Simulation summary

An O atom (neighbours Ga at 1.86 Å (which has 4 O), Ga at 1.88 Å (4 O), Zn at 2.04 Å (4 O); 3.5 Å from the defect) at an O vacancy (charge 0; the missing O was bonded to 2 Ga and 1 Zn; nearest metals Ga at 1.2 Å, Ga at 1.7 Å, Zn at 2.7 Å, Ga at 3.1 Å and Zn at 3.3 Å) in amorphous gallium-zinc oxide (1:1 Ga:Zn) was studied in LAK on r2SCAN geometries (remark: such values missed their lab check; a learned potential made the glass), where its ¹⁷O C_Q equals 3.91 MHz and its asymmetry parameter η of the electric field gradient tensor equals 0.26.
Within LAK on r2SCAN geometries, an O atom (bonded to 4 In; 3.78 Å from the defect) at an O vacancy with one H 2.9 Å away (charge -1; as H on metal; the missing O was bonded to 2 In, 1 Ga and 1 Zn; the metals nearest to the vacant site are In at 1.4 Å, Ga at 1.7 Å, In at 2.5 Å, Zn at 2.5 Å and In at 3.6 Å) in non-crystalline In–Ga–Zn oxide with [In]:[Ga]:[Zn] = 3:1:1 (remark: such values missed their lab check; a learned potential made the glass; metals trap two of the electrons, and in HSE06 such forms are almost never as stable as charge +1) is found to have a ¹⁷O C_Q of 2.05 MHz.
An O atom (bonded to 3 In and 1 Ga; 2.73 Å from the defect) at an O vacancy holding two H (charge 0; as two H on metals; the missing O was bonded to 4 In; nearest metals In at 2.1 Å, In at 2.2 Å, In at 2.3 Å, In at 2.4 Å and Ga at 3.2 Å) in amorphous In-Ga-Zn oxide (In:Ga:Zn = 4:1:1) was studied in r²SCAN (remark: such values missed their lab check; a learned potential made the glass; the sign means little, as η is near 1), where its ¹⁷O C_Q equals -3.26 MHz and its asymmetry parameter η of the electric field gradient tensor equals 0.93.
Within HSE06 on r2SCAN geometries, an O atom (bonded to 3 In and 1 Ga; 3.14 Å from the defect) at an O vacancy (charge +2; the missing O was bonded to 2 In and 2 Ga; nearest metals Ga at 2.0 Å, Ga at 2.1 Å, In at 2.6 Å, In at 2.7 Å and In at 3.6 Å) in amorphous In-Ga oxide (In:Ga = 3:1) (remark: such values missed their lab check; a learned potential made the glass; the sign means little, as η is near 1) is found to have a ¹⁷O C_Q of -1.61 MHz.
Within r²SCAN, an O atom (bonded to 3 Ga; 3.30 Å from the defect) at an O vacancy holding one H (charge +1; as H on metal; the missing O was bonded to 1 In and 2 Ga; nearest metals Ga at 2.0 Å, In at 2.1 Å, Ga at 3.0 Å, Ga at 3.1 Å and Ga at 3.6 Å) in amorphous indium-gallium oxide (1:5 In:Ga) (remark: such values missed their lab check; a learned potential made the glass) is found to have a ¹⁷O C_Q of 5.99 MHz and an asymmetry parameter η of the electric field gradient tensor of 0.56.
Within r2SCAN with semicore states, an O atom (bonded to 2 In, 1 Ga and 1 Zn at 1.89 to 2.42 Å) in amorphous In-Ga-Zn oxide (In:Ga:Zn = 10:1:1) (defect-free, quenched sample 6) (remark: such values missed their lab check; a learned potential made the glass) is found to have a ¹⁷O C_Q of 4.05 MHz.
An O atom (bonded to 2 In and 2 Zn; 3.46 Å from the defect) at an O vacancy (charge 0; the missing O was bonded to 2 In and 2 Zn; nearest metals Zn at 1.6 Å, Zn at 1.7 Å, In at 2.0 Å, In at 2.3 Å and Ga at 3.3 Å) in non-crystalline In–Ga–Zn oxide with [In]:[Ga]:[Zn] = 5:1:3 was studied in HSE06 on r2SCAN geometries (remark: such values missed their lab check; a learned potential made the glass; the structure isn't a minimum in HSE06), where its ¹⁷O C_Q equals 2.64 MHz.
Within HSE06 on r2SCAN geometries, an O atom (bonded to 2 In and 2 Zn; 3.63 Å from the defect) at an O vacancy holding two H (charge +2; as one H on metal and a hydroxyl; the missing O was bonded to 4 In; nearest metals In at 1.9 Å, In at 2.4 Å, In at 2.5 Å, In at 2.9 Å and Zn at 3.5 Å) in amorphous In-Zn oxide (In:Zn = 2:1) (remark: such values missed their lab check; a learned potential made the glass) is found to have a ¹⁷O C_Q of -1.48 MHz.
An O atom (bonded to 1 In, 1 Ga and 1 Zn; 3.70 Å from the defect) at interstitial H (charge +1; as a hydroxyl; nearest metals Zn at 2.6 Å, In at 2.6 Å, Ga at 2.6 Å, In at 2.7 Å and Zn at 2.8 Å) in amorphous form of InGaZnO4 was studied in r²SCAN (remark: such values missed their lab check; a learned potential made the glass; includes a lasting rearrangement of the glass), where its ¹⁷O C_Q equals 4.69 MHz and its asymmetry parameter η of the electric field gradient tensor equals 0.41.
Within r²SCAN, an O atom (bonded to 3 Ga; 2.68 Å from the defect) at an O vacancy with one H 2.9 Å away (charge -1; as H on metal; the missing O was bonded to 2 In and 2 Ga; the metals nearest to the vacant site are Zn at 0.9 Å, In at 2.2 Å, In at 2.4 Å, Ga at 2.6 Å and Zn at 3.4 Å) in amorphous In-Ga-Zn oxide (In:Ga:Zn = 2:3:1) (remark: such values missed their lab check; a learned potential made the glass; metals trap two of the electrons, and in HSE06 such forms are almost never as stable as charge +1; the sign means little, as η is near 1) is found to have a ¹⁷O C_Q of 4.38 MHz and an asymmetry parameter η of the electric field gradient tensor of 0.94.
An O atom (bonded to 4 In; 2.69 Å from the defect) at interstitial H (charge -1; as H on metal; nearest metals Zn at 1.7 Å, In at 1.9 Å, In at 2.2 Å, In at 2.8 Å and In at 3.2 Å) in non-crystalline In–Ga–Zn oxide with [In]:[Ga]:[Zn] = 3:1:2 was studied in r²SCAN (remark: such values missed their lab check; a learned potential made the glass; usually not the lowest form at this charge), where its ¹⁷O C_Q equals 3.68 MHz and its asymmetry parameter η of the electric field gradient tensor equals 0.27.
Within r2SCAN with semicore states, an O atom (bonded to 2 In and 2 Zn at 1.94 to 2.28 Å) in non-crystalline In–Ga–Zn oxide with [In]:[Ga]:[Zn] = 2:1:3 (pristine, quenched model 6) (remark: such values missed their lab check; a learned potential made the glass) is found to have a ¹⁷O C_Q of 1.53 MHz.
An O atom (neighbours Zn at 1.96 Å (which has 4 O), Zn at 1.99 Å (3 O), Zn at 2.05 Å (4 O), In at 2.08 Å (6 O); 2.52 Å from the defect) at an O vacancy with one H 2.1 Å away (charge -1; as H on metal; the missing O was bonded to 2 Ga and 1 Zn; the metals nearest to the vacant site are Ga at 1.4 Å, Ga at 1.4 Å, Zn at 2.1 Å, In at 3.1 Å and Zn at 3.1 Å) in non-crystalline In–Ga–Zn oxide with [In]:[Ga]:[Zn] = 1:1:2 was studied in HSE06 on r2SCAN geometries (remark: such values missed their lab check; a learned potential made the glass; metals trap two of the electrons, and in HSE06 such forms are almost never as stable as charge +1), where its ¹⁷O C_Q equals -3.57 MHz and its asymmetry parameter η of the electric field gradient tensor equals 0.23.
An O atom (bonded to 4 In at 2.11 to 2.27 Å) in amorphous In-Zn oxide (In:Zn = 1:1) (defect-free, quenched sample 7) was studied in r2SCAN with semicore states (remark: such values missed their lab check; a learned potential made the glass; the sign means little, as η is near 1), where its ¹⁷O C_Q equals 1.51 MHz.
An O atom (bonded to 4 Zn at 1.85 to 2.07 Å) in amorphous gallium-zinc oxide (1:5 Ga:Zn) (pristine, quenched model 6) was studied in LAK on r2SCAN geometries (remark: such values missed their lab check; a learned potential made the glass), where its ¹⁷O C_Q equals 2.29 MHz.
An O atom (bonded to 2 Ga and 1 Zn; 3.35 Å from the defect) at an O vacancy holding one H (charge -1; as H on metal; the missing O was bonded to 3 Ga; nearest metals Ga at 1.6 Å, Ga at 1.7 Å, Ga at 2.2 Å, Zn at 3.3 Å and Ga at 3.5 Å) in amorphous gallium-zinc oxide (2:1 Ga:Zn) was studied in HSE06 on r2SCAN geometries (remark: such values missed their lab check; a learned potential made the glass; metals trap two of the electrons), where its ¹⁷O C_Q equals 5.61 MHz.